TaSi2(10-10) grown on Pb3O4(100) was studied in r2SCAN+rVV10 (remark: this method failed a lab check: work of separation), where its work of separation equals 2.92 J/m².